Within r²SCAN, LaPtZnGe2 (space group I-4m2) is found to have an interband part of Im ε(ω) at a photon energy of 0.5 eV of 7.1, an interband part of Im ε(ω) at a photon energy of 0.75 eV of 17, an interband part of Im ε(ω) at a photon energy of 1 eV of 39, an interband part of Im ε(ω) at a photon energy of 1.25 eV of 32, an interband part of Im ε(ω) at a photon energy of 1.5 eV of 27 and an interband part of Im ε(ω) at a photon energy of 2 eV of 17. W2BeB (space group Amm2) was studied in r²SCAN, where its interband part of Im ε(ω) at a photon energy of 3 eV equals 15 and its interband part of Im ε(ω) at a photon energy of 5 eV equals 14. Within r²SCAN, RhPdCuGe (space group F-43m) is found to have an interband part of Im ε(ω) at a photon energy of 0.5 eV of 35, an interband part of Im ε(ω) at a photon energy of 0.75 eV of 23, an interband part of Im ε(ω) at a photon energy of 1 eV of 17, an interband part of Im ε(ω) at a photon energy of 1.25 eV of 19, an interband part of Im ε(ω) at a photon energy of 1.5 eV of 16 and an interband part of Im ε(ω) at a photon energy of 2 eV of 16. ordered Ta2Ga0.5Al0.5 (space group P4/mcc) was studied in r²SCAN, where its interband part of Im ε(ω) at a photon energy of 0.5 eV equals 37, its interband part of Im ε(ω) at a photon energy of 0.75 eV equals 30, its interband part of Im ε(ω) at a photon energy of 1 eV equals 25, its interband part of Im ε(ω) at a photon energy of 1.25 eV equals 24, its interband part of Im ε(ω) at a photon energy of 1.5 eV equals 26 and its interband part of Im ε(ω) at a photon energy of 2 eV equals 23. TiRh2Au (space group P4/mmm) was studied in r²SCAN, where its interband part of Im ε(ω) at a photon energy of 3 eV equals 26 and its interband part of Im ε(ω) at a photon energy of 5 eV equals 5.5. La5SbS4 (space group Immm) was studied in r2SCAN+rVV10, where its interband part of Im ε(ω) at a photon energy of 3 eV equals 4.2 and its interband part of Im ε(ω) at a photon energy of 5 eV equals 4.6. LaHfZrN3 (space group P21/m) was studied in r²SCAN, where its interband part of Im ε(ω) at a photon energy of 3 eV equals 5.4 and its interband part of Im ε(ω) at a photon energy of 5 eV equals 6.5. Within r²SCAN, Hf2GaAl6 (space group C2/m) is found to have an interband part of Im ε(ω) at a photon energy of 0.5 eV of 50, an interband part of Im ε(ω) at a photon energy of 0.75 eV of 47, an interband part of Im ε(ω) at a photon energy of 1 eV of 46, an interband part of Im ε(ω) at a photon energy of 1.25 eV of 45, an interband part of Im ε(ω) at a photon energy of 1.5 eV of 37 and an interband part of Im ε(ω) at a photon energy of 2 eV of 32. Ni2AuIn (space group I-4m2) was studied in r²SCAN, where its interband part of Im ε(ω) at a photon energy of 0.5 eV equals 47, its interband part of Im ε(ω) at a photon energy of 0.75 eV equals 58, its interband part of Im ε(ω) at a photon energy of 1 eV equals 38, its interband part of Im ε(ω) at a photon energy of 1.25 eV equals 24, its interband part of Im ε(ω) at a photon energy of 1.5 eV equals 19 and its interband part of Im ε(ω) at a photon energy of 2 eV equals 14. HfVSi (space group Pnma) was studied in r²SCAN, where its interband part of Im ε(ω) at a photon energy of 0.5 eV equals 59, its interband part of Im ε(ω) at a photon energy of 0.75 eV equals 36, its interband part of Im ε(ω) at a photon energy of 1 eV equals 30, its interband part of Im ε(ω) at a photon energy of 1.25 eV equals 28, its interband part of Im ε(ω) at a photon energy of 1.5 eV equals 25 and its interband part of Im ε(ω) at a photon energy of 2 eV equals 21. Mn2GaSe4 (space group Fd-3m) was studied in r²SCAN, where its interband part of Im ε(ω) at a photon energy of 3 eV equals 8.4 and its interband part of Im ε(ω) at a photon energy of 5 eV equals 7.8. Within r²SCAN, ZrCu4Si2 (space group P42/mnm) is found to have an interband part of Im ε(ω) at a photon energy of 0.5 eV of 68, an interband part of Im ε(ω) at a photon energy of 0.75 eV of 49, an interband part of Im ε(ω) at a photon energy of 1 eV of 36, an interband part of Im ε(ω) at a photon energy of 1.25 eV of 27, an interband part of Im ε(ω) at a photon energy of 1.5 eV of 20 and an interband part of Im ε(ω) at a photon energy of 2 eV of 16. Within r²SCAN, Zr3Ni8Cu (space group R3m) is found to have an interband part of Im ε(ω) at a photon energy of 3 eV of 15 and an interband part of Im ε(ω) at a photon energy of 5 eV of 9.3. Within r²SCAN, Mg2Ag2Au (space group C2/m) is found to have an interband part of Im ε(ω) at a photon energy of 0.5 eV of 35, an interband part of Im ε(ω) at a photon energy of 0.75 eV of 43, an interband part of Im ε(ω) at a photon energy of 1 eV of 49, an interband part of Im ε(ω) at a photon energy of 1.25 eV of 22, an interband part of Im ε(ω) at a photon energy of 1.5 eV of 13 and an interband part of Im ε(ω) at a photon energy of 2 eV of 11. Within r2SCAN+rVV10, La4SnAsS2 (space group P2/m) is found to have an interband part of Im ε(ω) at a photon energy of 0.5 eV of 6.8, an interband part of Im ε(ω) at a photon energy of 0.75 eV of 6.2, an interband part of Im ε(ω) at a photon energy of 1 eV of 8.7, an interband part of Im ε(ω) at a photon energy of 1.25 eV of 9.3, an interband part of Im ε(ω) at a photon energy of 1.5 eV of 8.9 and an interband part of Im ε(ω) at a photon energy of 2 eV of 7.5. ordered Hf3In0.5Al0.5 (space group P4/mmm) was studied in r²SCAN, where its interband part of Im ε(ω) at a photon energy of 3 eV equals 15 and its interband part of Im ε(ω) at a photon energy of 5 eV equals 7.0. CaPdPtIn2 (space group P4/nmm) was studied in r²SCAN, where its interband part of Im ε(ω) at a photon energy of 0.5 eV equals 76, its interband part of Im ε(ω) at a photon energy of 0.75 eV equals 63, its interband part of Im ε(ω) at a photon energy of 1 eV equals 43, its interband part of Im ε(ω) at a photon energy of 1.25 eV equals 31, its interband part of Im ε(ω) at a photon energy of 1.5 eV equals 22 and its interband part of Im ε(ω) at a photon energy of 2 eV equals 11. Within r²SCAN, Zr6GaP2 (space group P-62m) is found to have an interband part of Im ε(ω) at a photon energy of 3 eV of 13 and an interband part of Im ε(ω) at a photon energy of 5 eV of 10. Within r²SCAN, Sr2Sc2Si2O (space group I4/mmm) is found to have an interband part of Im ε(ω) at a photon energy of 3 eV of 9.4 and an interband part of Im ε(ω) at a photon energy of 5 eV of 4.9. Within r²SCAN, HoAlGe (space group Cmcm) is found to have an interband part of Im ε(ω) at a photon energy of 3 eV of 19 and an interband part of Im ε(ω) at a photon energy of 5 eV of 10. Within r²SCAN, Sr3Au4Zn2Al2 (space group P-3m1) is found to have an interband part of Im ε(ω) at a photon energy of 0.5 eV of 86, an interband part of Im ε(ω) at a photon energy of 0.75 eV of 32, an interband part of Im ε(ω) at a photon energy of 1 eV of 19, an interband part of Im ε(ω) at a photon energy of 1.25 eV of 13, an interband part of Im ε(ω) at a photon energy of 1.5 eV of 14 and an interband part of Im ε(ω) at a photon energy of 2 eV of 14. Within r2SCAN+rVV10, AlSnS2 (space group P3m1) is found to have an interband part of Im ε(ω) at a photon energy of 0.5 eV of 0.00, an interband part of Im ε(ω) at a photon energy of 0.75 eV of 1.3, an interband part of Im ε(ω) at a photon energy of 1 eV of 9.2, an interband part of Im ε(ω) at a photon energy of 1.25 eV of 18, an interband part of Im ε(ω) at a photon energy of 1.5 eV of 12 and an interband part of Im ε(ω) at a photon energy of 2 eV of 6.0. Within r²SCAN, Sc3AsTe2 (space group C2/m) is found to have an interband part of Im ε(ω) at a photon energy of 3 eV of 7.6 and an interband part of Im ε(ω) at a photon energy of 5 eV of 9.4. Within r²SCAN, Ba2InTeO6 (space group Fm-3m) is found to have an interband part of Im ε(ω) at a photon energy of 0.5 eV of 0.00, an interband part of Im ε(ω) at a photon energy of 0.75 eV of 0.00, an interband part of Im ε(ω) at a photon energy of 1 eV of 0.00, an interband part of Im ε(ω) at a photon energy of 1.25 eV of 0.13, an interband part of Im ε(ω) at a photon energy of 1.5 eV of 3.3 and an interband part of Im ε(ω) at a photon energy of 2 eV of 1.3. Ba3Mg2 (space group P-3m1) was studied in r²SCAN, where its interband part of Im ε(ω) at a photon energy of 0.5 eV equals 38, its interband part of Im ε(ω) at a photon energy of 0.75 eV equals 28, its interband part of Im ε(ω) at a photon energy of 1 eV equals 19, its interband part of Im ε(ω) at a photon energy of 1.25 eV equals 15, its interband part of Im ε(ω) at a photon energy of 1.5 eV equals 13 and its interband part of Im ε(ω) at a photon energy of 2 eV equals 9.1. Within r²SCAN, Rh2BiSb (space group P-6m2) is found to have an interband part of Im ε(ω) at a photon energy of 0.5 eV of 22, an interband part of Im ε(ω) at a photon energy of 0.75 eV of 26, an interband part of Im ε(ω) at a photon energy of 1 eV of 33, an interband part of Im ε(ω) at a photon energy of 1.25 eV of 25, an interband part of Im ε(ω) at a photon energy of 1.5 eV of 21 and an interband part of Im ε(ω) at a photon energy of 2 eV of 11. PdAuBi (space group I4mm) was studied in r²SCAN, where its interband part of Im ε(ω) at a photon energy of 3 eV equals 14 and its interband part of Im ε(ω) at a photon energy of 5 eV equals 6.7. SrNiRuP2 (space group I-4m2) was studied in r²SCAN, where its interband part of Im ε(ω) at a photon energy of 3 eV equals 8.3 and its interband part of Im ε(ω) at a photon energy of 5 eV equals 6.9. Within r²SCAN, Sr2Ir3AgGe4 (space group P-4m2) is found to have an interband part of Im ε(ω) at a photon energy of 3 eV of 6.1 and an interband part of Im ε(ω) at a photon energy of 5 eV of 5.9. Within r²SCAN, ScNiGaN (space group P4/nmm) is found to have an interband part of Im ε(ω) at a photon energy of 3 eV of 9.8 and an interband part of Im ε(ω) at a photon energy of 5 eV of 6.9. Pd4PtCu5 (space group P4/mmm) was studied in r²SCAN, where its interband part of Im ε(ω) at a photon energy of 0.5 eV equals 31, its interband part of Im ε(ω) at a photon energy of 0.75 eV equals 30, its interband part of Im ε(ω) at a photon energy of 1 eV equals 21, its interband part of Im ε(ω) at a photon energy of 1.25 eV equals 20, its interband part of Im ε(ω) at a photon energy of 1.5 eV equals 24 and its interband part of Im ε(ω) at a photon energy of 2 eV equals 20. Within r²SCAN, Ca2Ir2Si (space group C2/c) is found to have an interband part of Im ε(ω) at a photon energy of 0.5 eV of 20, an interband part of Im ε(ω) at a photon energy of 0.75 eV of 29, an interband part of Im ε(ω) at a photon energy of 1 eV of 31, an interband part of Im ε(ω) at a photon energy of 1.25 eV of 19, an interband part of Im ε(ω) at a photon energy of 1.5 eV of 18 and an interband part of Im ε(ω) at a photon energy of 2 eV of 13.